Simulation summary

## half-Heusler titanium cobalt antimonide (space group F-43m, #216)
r2SCAN0 results
local spin moment on Ti: 1.14 Bohr magnetons
local spin moment on Co: 1.57 Bohr magnetons

## β-Ti3Au (space group Pm-3n)
r2SCAN+rVV10 results
local spin moment on Ti: 0.27 Bohr magnetons

## CdI2-type titanium dichloride
HSEsol results
local spin moment on Ti: 1.47 Bohr magnetons

## B2 nitinol
HSEsol results
local spin moment on Ti: 0.69 Bohr magnetons
local spin moment on Ni: 1.16 Bohr magnetons

## Na2Ti2Sb2O (space group I4/mmm, #139)
MS2 results
local spin moment on Ti: 0.52 Bohr magnetons

## titanium(III) oxychloride (space group Pmmn, #59)
SCAN results
local spin moment on Ti: 0.65 Bohr magnetons

## TiMn2 Laves phase
r2SCAN meta-GGA results
local spin moment on Ti: 0.49 Bohr magnetons
local spin moment on Mn: 2.85 Bohr magnetons

## perovskite YTiO3
r2SCAN+D3 results
local spin moment on Ti: 0.65 Bohr magnetons
experiment: ordered moment = 0.77 μB (powder, for Ti, low temperature, neutron diffraction)